compound  symmetry  system  theory  remark  strain perpendicular to the (0001) plane [%]
VNbS4  P-6m2, #187  (0001) in-plane biaxial strain of -1.2%  rVV10  -  0.694
KInS2  R-3m, #166  (0001) in-plane biaxial strain of -0.75%  DFT-PBEsol  -  0.514
ZrTe2  P-3m1  +1% biaxial strain in the (0001) plane  PBE+D3(BJ)  -  -0.484
α-Ti  P6_3/mmc, #194  (0001) in-plane biaxial strain of -0.5%  DFT-PBE  -  0.426
SnSi3C2Ge2  P3m1, #156  (0001) in-plane biaxial strain of -2%  DFT (LDA)  -  0.873
InGaAlP3  P3m1  -2% biaxial strain in the (0001) plane  DFT-PBEsol  -  1.112
Sb2Te3  R-3m, #166  (0001) in-plane biaxial strain of +1%  PBE+D3(BJ)  -  -1.077
Ga2TeSe  P3m1, #156  (0001) in-plane biaxial strain of -1.2%  PBE+D3(BJ)  -  0.768
w-AlN  -  (0001) in-plane biaxial strain of -0.75%  DFT-PBE  -  0.405
LiCrPBr  P3m1, #156  (0001) in-plane biaxial strain of +1.5%  DFT-PBEsol  -  -1.009
Al3PAs2  P3m1, #156  (0001) in-plane biaxial strain of -0.5%  DFT-PBEsol  -  0.276
Ba2CrMnO6  P-3m1, #164  (0001) in-plane biaxial strain of +2%  DFT-PBE  -  -0.481
BiSb5Te6  P3m1, #156  (0001) in-plane biaxial strain of +2.4%  PBE+D3(BJ)  -  -2.555
PtAuNi2Si2  P3m1, #156  (0001) in-plane biaxial strain of -1%  DFT (LDA)  -  1.545
ZrTaCN  P3m1, #156  (0001) in-plane biaxial strain of -1%  DFT-PBE  -  0.528
CrMoN2  P-3m1, #164  (0001) in-plane biaxial strain of -1.2%  DFT-PBE  doubtful  0.633
GaAlAsSb  R3m, #160  (0001) in-plane biaxial strain of -3%  DFT-PBEsol  -  1.602
Nb4S3Se5  P3m1  +3% biaxial strain in the (0001) plane  PBE+D3(BJ)  -  -1.335
PdGeO2  R-3m, #166  (0001) in-plane biaxial strain of +1.2%  DFT-PBEsol  -  -0.949
Bi2SbTe3  P3m1  +2% biaxial strain in the (0001) plane  PBE+D3(BJ)  -  -2.187
Al7P3As2Sb2  R3m, #160  (0001) in-plane biaxial strain of -3%  DFT-r2SCAN  -  1.514
BaSrTi2O6  R3m, #160  (0001) in-plane biaxial strain of -0.75%  DFT-PBEsol  -  0.334
Mg2ZnO3  P-3m1, #164  (0001) in-plane biaxial strain of +2.4%  DFT-r2SCAN  -  -1.180
Co4SiGe3  R3, #146  (0001) in-plane biaxial strain of -1%  DFT-PBEsol  -  0.761
Cs2TiF6  P-3m1, #164  (0001) in-plane biaxial strain of +1.5%  DFT-PBEsol  -  -1.347
Ti2AlGaO6  R3  -1.5% biaxial strain in the (0001) plane  DFT-PBEsol  -  1.521
Ga8As7P  P3m1, #156  (0001) in-plane biaxial strain of -0.8%  DFT-PBEsol  -  0.309
GaInO3  R3c, #161  (0001) in-plane biaxial strain of -1.5%  DFT-PBE  -  1.252
Ta2CN  P3m1, #156  (0001) in-plane biaxial strain of -3%  DFT-r2SCAN  -  2.613
rhombohedral BaTiO3  R3m  +1% biaxial strain in the (0001) plane  DFT-PBE  -  -0.230
NbSeTe  P3m1, #156  (0001) in-plane biaxial strain of +1.5%  PBE+D3(BJ)  -  -0.662
CuZn  R-3m, #166  (0001) in-plane biaxial strain of +0.75%  DFT-PBEsol  -  -0.448